First-principles data

At the r2SCAN level, Hf2CuGa [Fm-3m] shows a phonon-limited resistivity at 300 K of 43 μΩ cm. At the r2SCAN level, IrAl [Pm] shows a phonon-limited resistivity at 300 K of 24 μΩ cm. According to r2SCAN, CuAl<sub>7</sub> [Fmmm] has a phonon-limited resistivity at 300 K of 5 μΩ cm. According to PBEsol, CaLu<sub>2</sub>Ru [P4/mmm] (at the lattice parameters of CaY<sub>2</sub>Ru) has a phonon-limited resistivity at 300 K of 12 μΩ cm. At the PBEsol level, RuRhAl<sub>2</sub> [Fm-3m] (at the lattice parameters of RuNiAl<sub>2</sub>) shows a phonon-limited resistivity at 300 K of 2 μΩ cm. According to r2SCAN, bct In (+2% [001] uniaxial strain, lateral dimensions fixed) has a phonon-limited resistivity at 300 K of 11 μΩ cm. When unstrained In (face-centered tetragonal, I4/mmm) is measured, the resistivity is 8.37 μΩ cm (273 K). At the PBEsol level, LaZn<sub>3</sub> [Pmmn] shows a phonon-limited resistivity at 300 K of 46 μΩ cm. According to PBEsol, TaAu [Pmmn] has a phonon-limited resistivity at 300 K of 23 μΩ cm. According to PBEsol, L12 Cu<sub>3</sub>Al [Pm-3m] has a phonon-limited resistivity at 300 K of 4 μΩ cm. According to PBEsol, Zr<sub>2</sub>TiGa [P4/mmm] has a phonon-limited resistivity at 300 K of 35 μΩ cm. At the PBEsol level, TiRhSn [P6<sub>3</sub>/mmc] shows a phonon-limited resistivity at 300 K of 25 μΩ cm. According to PBEsol, Sr<sub>2</sub>Ir<sub>2</sub>GaSi [P4mm] has a phonon-limited resistivity at 300 K of 29 μΩ cm. According to r2SCAN, Mg2LiAg [Fm-3m] has a phonon-limited resistivity at 300 K of 5 μΩ cm. At the r2SCAN level, Ir<sub>2</sub>RhPt [Pmm2] shows a phonon-limited resistivity at 300 K of 8 μΩ cm. According to r2SCAN, Sc<sub>2</sub>WC<sub>2</sub> [C2/c] has a phonon-limited resistivity at 300 K of 34 μΩ cm. At the r2SCAN level, TiNbGeC [P-3m1] shows a phonon-limited resistivity at 300 K of 21 μΩ cm. At the PBEsol level, Au<sub>7</sub>Rh [Fm-3m] (at the lattice parameters of Ir<sub>7</sub>Rh) shows a phonon-limited resistivity at 300 K of 4 μΩ cm. According to PBEsol, Pt<sub>5</sub>RuGe<sub>2</sub>Si [Amm2] has a phonon-limited resistivity at 300 K of 46 μΩ cm. According to r2SCAN, Ti3ZrC2As2 [P3m1] (on the lattice of Ti3TaC2As2) has a phonon-limited resistivity at 300 K of 50 μΩ cm. According to r2SCAN, SrCuSi [P-6m2] (at the lattice parameters of SrGaSi) has a phonon-limited resistivity at 300 K of 21 μΩ cm. According to PBEsol, Mg<sub>2</sub>PtCu [Fm-3m] has a phonon-limited resistivity at 300 K of 6 μΩ cm. At the PBEsol level, LaYCuZn [F-43m] (at the lattice parameters of LaYAgZn) shows a phonon-limited resistivity at 300 K of 81 μΩ cm. According to PBEsol, TiZn<sub>2</sub>Sb [I-4m2] (at the lattice parameters of ZrZn<sub>2</sub>Sb) has a phonon-limited resistivity at 300 K of 35 μΩ cm. At the PBEsol level, TaTiGe [P-62m] (remark: doubtful) shows a phonon-limited resistivity at 300 K of 122 μΩ cm. At the PBEsol level, NbSi<sub>2</sub>C<sub>3</sub> [P6<sub>3</sub>mc] (remark: doubtful) shows a phonon-limited resistivity at 300 K of 137 μΩ cm. At the PBEsol level, TaZnPtNi [I-4m2] shows a phonon-limited resistivity at 300 K of 42 μΩ cm. According to PBEsol, BaPt<sub>3</sub>Ga<sub>2</sub> [P6/mmm] has a phonon-limited resistivity at 300 K of 13 μΩ cm. According to r2SCAN, SrIn<sub>2</sub> [Imma] has a phonon-limited resistivity at 300 K of 43 μΩ cm. According to PBEsol, BaSrZn [P4/mmm] has a phonon-limited resistivity at 300 K of 40 μΩ cm. At the r2SCAN level, Zr2Ru3In [P4/mmm] (on the lattice of Ta2Ru3In) shows a phonon-limited resistivity at 300 K of 7 μΩ cm. At the r2SCAN level, VNb<sub>2</sub>CN<sub>2</sub> [Amm2] (at the lattice parameters of TaNb<sub>2</sub>CN<sub>2</sub>) shows a phonon-limited resistivity at 300 K of 44 μΩ cm. According to r2SCAN, Mg2ScZn [F-43m] has a phonon-limited resistivity at 300 K of 14 μΩ cm.